Computed values

orthorhombic Na2PdS2 (Cmc21, no. 36)
functional: HSE06
calculated widest gap near the Fermi level: 2.038 eV
calculated gap between filled and empty levels: 2.038 eV

Pd6Zn2B, (111)-oriented slab, ~9 Å thick, indexed on the ordered crystal's axes, outermost Pd replaced by Ni
functional: PBEsol+DMFT
largest lasting moment of a d shell in the paramagnet: 0.281 μB
largest instantaneous moment of a d shell: 0.985 μB
mass enhancement of the quasiparticles: 1.711

tetragonal PdBr2 (P42/mnm, no. 136), Se_Br, x_Se = 25%
functional: PBEsol+DMFT
largest lasting moment of a d shell in the paramagnet: 0.207 μB
largest instantaneous moment of a d shell: 0.992 μB

monoclinic LiAlP2S6 (C2/c, no. 15), freestanding sheet, 2 monolayers
functional: r2SCAN
calculated smallest direct gap: 3.425 eV

tetragonal K2NaSbO4 (I-4, no. 82), neutral V_Sb, 32-atom simulation cell, with respect to the elemental phases
functional: r2SCAN
formation energy: 11.6 eV

α-RuI3 (R-3, no. 148), freestanding sheet, 1L
functional: optB88-vdW
work function: 5.4 eV

Sb6Se2Te7 (P1), Bi substituting for Sb (site 6 of 6), 1 in 12
functional: HSE06+D3(BJ)
substitution energy: -0.3 eV

MgCd2Hg2S5 (I-4m2), (100) surface, 4.1 Å film
functional: HSE06
calculated band gap: 2.7 eV

monoclinic CaTa2O6 (C2/m, no. 12), (010) surface plane, t_film = 3.8 Å
functional: HSE06
ionization potential: 8.3 eV

tetragonal WPd5Cu4 (P4/mmm, no. 123), (110) surface plane, t_film = 7.9 Å
functional: HISS
remark: doubtful: it includes the strain energy of another functional's geometry
surface energy: 1.7 J/m2

cubic CaY6Se8 (Fm-3m, no. 225)
functional: r²SCAN+SOC
formation energy: -2.1 eV/atom

monoclinic Ca3Pt2Ga9 (C2/m, no. 12), neutral Ca_Pt, 28-atom simulation cell, with respect to the elemental phases
functional: r²SCAN+SOC
remark: doubtful: it includes the strain energy of another functional's geometry
formation energy: 1.9 eV

Nb2Pd9Zn (P4/mmm), neutral Nb vacancy, 24-atom cell
functional: r2SCAN
density of states within about 0.4 eV of the Fermi level: 0.637 states/eV per atom

Hf4MoC5 (R-3m), neutral Hf vacancy (site 2 of 2), 30-atom cell
functional: TM
density of states within about 0.4 eV of the Fermi level: 0.403 states/eV per atom

stannite Cu2ZnSiTe4, Na_Cu, substituted fraction x = 1/10
functional: vdW-DF
calculated widest gap near the Fermi level: 0.320 eV
calculated gap between filled and empty levels: 0.320 eV
observed: undoped Cu2ZnSiTe4 (stannite, I-42m): band gap = 1.47 eV (300 K, direct)

rhombohedral Sr2PdAl (R3m, no. 160), neutral Al_Pd, 28 atoms per supercell
functional: vdW-DF3-opt1
remark: doubtful
density of states within about 0.4 eV of the Fermi level: 0.842 states/eV per atom

orthorhombic AgCrTiS4 (I212121, no. 24), As_S (next to 1 Ag, 2 Cr and 1 Ti), substituted fraction x = 1/16
functional: HSE06
remark: doubtful: the moment doesn't fit the electron count, so bands are partly filled on this k-mesh
calculated gap between filled and empty levels: 0.000 eV
net spin moment of the cell: 11.25 μB
largest spin moment on one atom: 3.012 μB

rhombohedral CaPS3 (R-3, no. 148)
functional: rVV10
electron effective mass: 0.92 m_e

Hf6GeAs2 (P31m), neutral As vacancy, 27-atom cell, from the pure elements
functional: HSE06
remark: doubtful: it includes the strain energy of another functional's geometry
formation energy: 4.5 eV

monoclinic CsAuSe2S (C2/c, no. 15), (001) surface plane, t_film = 14.1 Å
functional: r²SCAN+D3(BJ)+SOC
calculated band gap: 1.9 eV

triclinic Si2Te2I (P-1, no. 2)
functional: rVV10
formation energy: -0.2 eV/atom

Bi2AsTe (R-3m), (10-10) surface, 5.2 Å film
functional: PET-OMat-S (machine-learned potential)
surface energy: 0.2 J/m2

hexagonal Zr3Co2Cu3 (P-62m, no. 189)
functional: MACE-MPA-0 (machine-learned potential)
lowest optical phonon at the zone centre (negative if imaginary): 106.0 cm⁻¹

NiAs-type NbS (P63/mmc), (10-10) surface, 8.5 Å film
functional: LDA
remark: doubtful: it includes the strain energy of another functional's geometry
surface energy: 1.3 J/m2